Computed values

With PBEsol on r²SCAN geometries, we obtain for glide on (112) with slip vector 1/2[11-1] in intermetallic RhAl (Pm-3m) (remark: not checked against measurements) a generalized stacking fault energy (GSFE) at the end of the slip path, relaxed only normal to the fault plane of 1514 mJ/m².